Relaxed structures from a DFT study of the reaction N-Zr(C5H5)(NMe2)2* + NH3 + NH3 → N-Zr(C5H5)(NH2)(NMe2)* + HNMe2 + NH3 (co-reactant's ligand exchange; following N-H* + ZrCp(NMe2)3 → N-Zr(C5H5)(NMe2)2* + HNMe2; the grafted Zr is bonded to one NH of the surface) on β-Si3N4(0001) with 6.0 NH2 and 6.0 NH per nm²

They can include metastable forms, forms that only their symmetry keeps from distorting, and reference structures, such as a clean host or a free molecule. Many lattices were held, and may come from another functional. Learned potentials proposed many of the starting structures, and made any amorphous part.

A slab (7 C, 57 H, 71 N, 45 Si and 1 Zr atoms), relaxed in r2SCAN+rVV10 with the first 60 atoms held:
181
Lattice="13.1581 0 0 -6.5791 11.3953 0 0 0 27.5" pbc="T T F"
H 10.907 0.976 6
H 6.859 1.361 6
H 1.971 1.461 6
H 4.328 4.775 6
H 0.28 5.159 6
H 8.55 5.26 6
H -2.251 8.573 6
H 6.859 8.958 6
H 1.971 9.058 6
H 4.546 1.866 6.36
H -0.657 2.727 6.36
H 9.269 3.005 6.359
H -2.033 5.664 6.36
H 5.922 6.525 6.36
H 2.689 6.803 6.359
H 4.546 9.463 6.36
H -0.657 10.323 6.36
H -3.89 10.602 6.359
N 8.772 0 7.197
Si 10.487 0.212 7.197
Si 7.731 1.379 7.197
Si 1.52 2.207 7.197
N -0.203 2.392 7.197
N 4.609 2.426 7.197
N 8.752 2.779 7.197
N 2.193 3.798 7.197
Si 3.908 4.011 7.197
Si 1.152 5.177 7.197
Si 8.099 6.006 7.197
N -1.97 6.225 7.197
N 6.376 6.191 7.197
N 2.173 6.577 7.197
N -4.386 7.597 7.197
Si -2.672 7.809 7.197
Si 7.731 8.975 7.197
Si 1.52 9.804 7.197
N -0.203 9.989 7.197
N 4.609 10.023 7.197
N -4.406 10.375 7.197
N 4.386 0 8.649
N 10.985 1.02 8.649
N 1.97 1.372 8.649
N 6.783 1.406 8.649
Si 5.059 1.591 8.649
Si -1.152 2.42 8.649
Si 9.251 3.586 8.649
N -2.193 3.799 8.649
N 4.406 4.818 8.649
N 0.203 5.205 8.649
N 8.549 5.171 8.649
Si -1.52 5.389 8.649
Si 5.427 6.218 8.649
Si 2.672 7.384 8.649
N 4.386 7.597 8.649
N -2.173 8.617 8.649
N 1.97 8.969 8.649
N 6.782 9.003 8.649
Si 5.059 9.188 8.649
Si -1.152 10.017 8.649
Si -3.908 11.183 8.649
N 8.773 -0.001 10.13
Si 10.494 0.2 10.099
Si 7.739 1.39 10.099
Si 1.506 2.212 10.097
N -0.219 2.392 10.095
N 4.614 2.414 10.092
N 8.76 2.793 10.095
N 2.191 3.8 10.128
Si 3.912 4.001 10.101
Si 1.157 5.19 10.108
Si 8.086 6.008 10.101
N -1.96 6.21 10.095
N 6.362 6.192 10.094
N 2.181 6.59 10.094
N -4.384 7.598 10.134
Si -2.662 7.796 10.105
Si 7.738 8.985 10.101
Si 1.504 9.804 10.099
N -0.222 9.99 10.095
N 4.619 10.01 10.094
N -4.399 10.388 10.093
N 1.952 1.378 11.548
N 6.792 1.421 11.55
Si -3.915 11.202 11.549
N 4.381 0.003 11.65
N 10.992 1.004 11.552
Si 5.073 1.591 11.552
Si -1.16 2.408 11.556
Si 9.246 3.605 11.556
N 4.413 4.801 11.553
N 0.22 5.221 11.568
N 8.534 5.179 11.555
Si -1.499 5.384 11.555
Si 5.417 6.204 11.557
Si 2.668 7.396 11.556
N 4.388 7.596 11.648
N -2.163 8.594 11.565
N 1.946 8.969 11.551
N 6.795 9.016 11.556
Si 5.074 9.183 11.557
Si -1.168 10.006 11.556
N -2.191 3.797 11.651
N -0.149 2.42 12.944
N 4.577 2.46 12.936
N 8.746 2.734 12.937
N -2.033 6.239 12.937
N 6.423 6.204 12.94
N 2.187 6.52 12.94
N -0.165 10.036 12.941
N 4.555 10.05 12.936
N -4.418 10.325 12.93
Si 10.461 0.225 13.004
Si 7.719 1.372 13.011
Si 1.552 2.215 13.009
Si 3.905 4.03 13.021
Si 8.116 6.006 13.022
Si -2.68 7.819 13.035
Si 7.718 8.954 13.021
Si 1.531 9.814 13.004
Si 1.147 5.163 13.051
N 8.761 0.006 13.162
N 2.203 3.798 13.167
N -4.386 7.598 13.19
H 4.162 1.826 13.62
H 9.503 2.678 13.62
H -0.474 3.123 13.611
H -2.505 5.61 13.591
H 2.956 6.465 13.61
H 6.069 6.861 13.635
H 4.12 9.418 13.611
H -3.681 10.348 13.629
H -0.464 10.774 13.583
H -0.655 5.73 14.281
N 10.899 1.144 14.399
N 6.72 1.291 14.422
N 2.133 1.377 14.409
N 4.313 4.92 14.437
N 8.696 5.177 14.422
N 6.72 8.892 14.426
N 2.108 8.975 14.392
H 11.883 1.37 14.45
N 0.186 5.167 14.472
H 1.83 8.005 14.454
N -2.178 8.602 14.481
H -1.314 9.125 14.493
H 1.764 0.457 14.605
H 6.06 2.045 14.562
H 8.372 4.237 14.597
H 6.038 9.624 14.567
H 5.278 5.106 14.664
H 2.186 1.949 15.242
H -2.855 8.919 15.157
H 10.565 0.769 15.278
H 7.227 1.081 15.272
H 3.732 4.75 15.251
H 8.763 5.729 15.266
H 7.176 8.62 15.286
H 1.982 9.457 15.272
H -0.051 1.921 15.781
H 3.316 6.959 16.175
H 1.566 7.22 16.234
H -1.15 7.251 16.302
H 10.826 3.2 16.437
Zr 0.252 4.95 16.535
C -0.238 2.484 16.683
C 2.417 6.818 16.796
C -1.433 3.153 17.038
N -1.022 6.504 16.984
N 2.188 5.423 17.13
H 4.227 5.017 17.514
H 1.722 2.322 17.722
C 0.712 2.708 17.705
H -1.73 6.604 17.698
H 2.518 7.444 17.699
C 3.236 4.935 17.993
C -1.218 3.776 18.294
H 3.08 3.888 18.255
C 0.103 3.501 18.705
H -1.936 4.38 18.831
H 3.294 5.514 18.93
H 0.577 3.863 19.607
